{"compound": "Cu3 Si1", "space_group": "Pmmn, no. 59", "system": "Cu-site Fe (Fe_Cu) (site 1 of 2), 1/24 substitution", "method": "r²SCAN", "D(E) averaged from about 0.4 eV below to about 0.4 eV above EF [states/eV per atom]": 0.280, "spin polarization near the Fermi level [%]": -7.97, "total spin moment ms of the cell [μ_B]": 2.383, "largest on-site spin moment [μ_B]": 2.518}
{"compound": "Hf15B3CN11", "space_group": "Cm", "method": "SG4", "D(E) averaged from about 0.4 eV below to about 0.4 eV above EF [states/eV per atom]": 0.234}
{"compound": "RuNi6Zn", "space_group": "P4/mmm", "method": "optB86b-vdW", "D(E) averaged from about 0.4 eV below to about 0.4 eV above EF [states/eV per atom]": 1.408}
{"compound": "CaMg4Au2", "space_group": "P42/mnm", "system": "neutral Mg vacancy, 28-atom cell", "method": "HSE06", "D(E) averaged from about 0.4 eV below to about 0.4 eV above EF [states/eV per atom]": 0.349}
{"compound": "Cr1 Mg6 Mn1 O8", "space_group": "P4/mmm, no. 123", "system": "neutral O self-interstitial (O_i), 32-atom supercell", "method": "LDA", "D(E) averaged from about 0.4 eV below to about 0.4 eV above EF [states/eV per atom]": 0.059, "spin polarization near the Fermi level [%]": 92.87, "total spin moment ms of the cell [μ_B]": 16, "largest on-site spin moment [μ_B]": 4.626}
{"compound": "ordered LaFeGe0.5Si0.5", "space_group": "P4mm, no. 99", "system": "neutral antisite Ge on the Si sublattice (Ge_Si), 24-atom supercell", "method": "HISS", "D(E) averaged from about 0.4 eV below to about 0.4 eV above EF [states/eV per atom]": 0.615}
{"compound": "Ba3 Ca1 Ir2 O9", "space_group": "P-3m1, no. 164", "system": "O-site N (N_O) (next to 2 Ir), 11.1% N substitution", "method": "GGA-PBEsol", "D(E) averaged from about 0.4 eV below to about 0.4 eV above EF [states/eV per atom]": 0.272, "total spin moment ms of the cell [μ_B]": 0.000, "largest on-site spin moment [μ_B]": 0.000}
{"compound": "Ag4 Sr1", "space_group": "I4/mmm, no. 139", "system": "neutral vacancy on the Ag sublattice (V_Ag) (5-fold site), 25-atom supercell", "method": "HSE06", "D(E) averaged from about 0.4 eV below to about 0.4 eV above EF [states/eV per atom]": 0.301}
{"compound": "ordered Zr0.5Ti0.5PdCuAl", "space_group": "P-4m2, no. 115", "system": "Ti-site W (W_Ti), 1/4 substitution", "method": "SOGGA", "D(E) averaged from about 0.4 eV below to about 0.4 eV above EF [states/eV per atom]": 0.372}
{"compound": "In1 Pd5 Sc6", "space_group": "C2/m, no. 12", "method": "r²SCAN", "D(E) averaged from about 0.4 eV below to about 0.4 eV above EF [states/eV per atom]": 0.654}
{"compound": "Co1 Ni2 W1", "space_group": "I-4m2, no. 119", "system": "neutral vacancy on the Ni sublattice (V_Ni) (site 1 of 2), 32-atom supercell", "method": "HSE06", "D(E) averaged from about 0.4 eV below to about 0.4 eV above EF [states/eV per atom]": 0.433}
{"compound": "La6 Ni1 Sn2", "space_group": "Fm-3m, no. 225", "method": "N12", "D(E) averaged from about 0.4 eV below to about 0.4 eV above EF [states/eV per atom]": 1.290}
{"compound": "As1 Co2 Sc5", "space_group": "Fmmm, no. 69", "system": "As-site P (P_As), 1/4 substitution", "method": "r2SCAN+SOC", "D(E) averaged from about 0.4 eV below to about 0.4 eV above EF [states/eV per atom]": 0.949}
{"compound": "Te6 Ti1 Zr2", "system": "sheet", "method": "GGA-PBEsol", "remark": "doubtful", "D(E) averaged from about 0.4 eV below to about 0.4 eV above EF [states/eV per atom]": 0.389}
{"compound": "Ni2 Te1 Y2", "space_group": "P-6m2, no. 187", "method": "r²SCAN", "D(E) averaged from about 0.4 eV below to about 0.4 eV above EF [states/eV per atom]": 0.828}
{"compound": "Ge1 Ta1 V1", "space_group": "P-62m, no. 189", "method": "LDA (VWN)", "D(E) averaged from about 0.4 eV below to about 0.4 eV above EF [states/eV per atom]": 0.854, "spin polarization near the Fermi level [%]": -8.65, "largest on-site spin moment [μ_B]": 0.736}
{"compound": "Mo1 Se4 Sn1", "space_group": "Cm, no. 8", "system": "neutral vacancy on the Se sublattice (V_Se) (next to 2 Mo and 1 Sn), 36-atom supercell", "method": "HSE06", "D(E) averaged from about 0.4 eV below to about 0.4 eV above EF [states/eV per atom]": 0.273}
{"compound": "Ag3 Al5", "space_group": "P3m1, no. 156", "method": "HISS", "D(E) averaged from about 0.4 eV below to about 0.4 eV above EF [states/eV per atom]": 0.279}
{"compound": "Ga5 Ru1 Sc1", "space_group": "P4/mmm, no. 123", "system": "Sc-site Ta (Ta_Sc), 1/4 substitution", "method": "HSE06", "D(E) averaged from about 0.4 eV below to about 0.4 eV above EF [states/eV per atom]": 0.296}
{"compound": "B1 N4 Zr5", "space_group": "I4/m, no. 87", "system": "Zr-site Ta (Ta_Zr) (next to 1 B and 5 N), 1/15 substitution", "method": "r²SCAN", "D(E) averaged from about 0.4 eV below to about 0.4 eV above EF [states/eV per atom]": 0.283}
{"compound": "Fe1 Ni9 Zr2", "space_group": "P4/mmm, no. 123", "system": "neutral antisite Zr on the Ni sublattice (Zr_Ni) (site 4 of 4), 48-atom supercell", "method": "r²SCAN", "D(E) averaged from about 0.4 eV below to about 0.4 eV above EF [states/eV per atom]": 0.420, "spin polarization near the Fermi level [%]": -33.75, "total spin moment ms of the cell [μ_B]": 18.62, "largest on-site spin moment [μ_B]": 3.320}
{"compound": "Na1 Po1 Se2", "space_group": "I41/amd, no. 141", "method": "r2SCAN+D3(BJ)", "D(E) averaged from about 0.4 eV below to about 0.4 eV above EF [states/eV per atom]": 0.188}
{"compound": "Al9 Ca1 Sr4", "space_group": "R-3m, no. 166", "system": "neutral O interstitial defect (O_i), 28-atom supercell", "method": "GGA-PBEsol", "D(E) averaged from about 0.4 eV below to about 0.4 eV above EF [states/eV per atom]": 0.425}
{"compound": "Ag2 Rh1 Sr5", "space_group": "P-1, no. 2", "method": "HSEsol", "D(E) averaged from about 0.4 eV below to about 0.4 eV above EF [states/eV per atom]": 0.522}
{"compound": "Al2 Ni1 Rh1", "space_group": "P4/mmm, no. 123", "system": "neutral antisite Al on the Ni sublattice (Al_Ni) (next to 8 Al, 1 Ni and 5 Rh), 24-atom supercell", "method": "r²SCAN", "remark": "doubtful: the average over energy may be far from the value at the Fermi level itself, and can even change the other way", "D(E) averaged from about 0.4 eV below to about 0.4 eV above EF [states/eV per atom]": 0.450}
{"compound": "NiAs-type AlP", "space_group": "P63/mmc", "system": "neutral Al-on-P antisite, 72-atom cell", "method": "AM05", "D(E) averaged from about 0.4 eV below to about 0.4 eV above EF [states/eV per atom]": 0.151}
{"compound": "As2 Bi1 In6 Ti15", "space_group": "Fmmm, no. 69", "method": "r2SCAN+rVV10", "D(E) averaged from about 0.4 eV below to about 0.4 eV above EF [states/eV per atom]": 0.794}
{"compound": "Ca1 Pd1 Zn11", "space_group": "P-1, no. 2", "system": "Zn-site Ag (Ag_Zn) (next to 1 Ca, 1 Pd and 12 Zn), 1/22 substitution", "method": "r2SCAN+D3(BJ)-ATM+SOC", "D(E) averaged from about 0.4 eV below to about 0.4 eV above EF [states/eV per atom]": 0.315}
{"compound": "In1 Rh2 Zr2", "space_group": "P4/mbm, no. 127", "method": "BEEF-vdW", "D(E) averaged from about 0.4 eV below to about 0.4 eV above EF [states/eV per atom]": 0.688}
{"compound": "ordered PtNi3Ge1.5Si2.5", "space_group": "Pm, no. 6", "system": "neutral vacancy on the Ni sublattice (V_Ni) (site 4 of 6), 32-atom supercell", "method": "SG4", "D(E) averaged from about 0.4 eV below to about 0.4 eV above EF [states/eV per atom]": 0.333}
{"compound": "Mg1 Rh1 Zn1 Zr1", "space_group": "F-43m, no. 216", "system": "Mg-site Sn (Sn_Mg), 1/8 substitution", "method": "r²SCAN", "D(E) averaged from about 0.4 eV below to about 0.4 eV above EF [states/eV per atom]": 0.560}
{"compound": "Mg1 O4 Ru1", "space_group": "Pnc2, no. 30", "method": "optB86b-vdW", "D(E) averaged from about 0.4 eV below to about 0.4 eV above EF [states/eV per atom]": 0.645}